DFT results

With LAK on r2SCAN geometries, we obtain for an In atom (neighbours O at 2.07, 2.09, 2.22, 2.32, 2.35 and 2.39 Å; nearest metal Ga at 2.91 Å; 3.73 Å from the defect) at interstitial H (charge 0; as H on metal; nearest metals Zn at 1.8 Å, Zn at 1.8 Å, Zn at 3.4 Å, Zn at 3.4 Å and Ga at 3.5 Å) in low-density amorphous InGaZnO<sub>4</sub> (5.53 g/cm³) (remark: a learned potential made the glass; this form is never the stable one in HSE06) a N<sub>s</sub>↑ − N<sub>s</sub>↓ in the atom's PAW sphere of -0.001 electrons, a p-orbital spin population in the atom's PAW sphere of -0.001 electrons and a d component of the site-projected spin magnetisation (PAW sphere) of 0.000 electrons.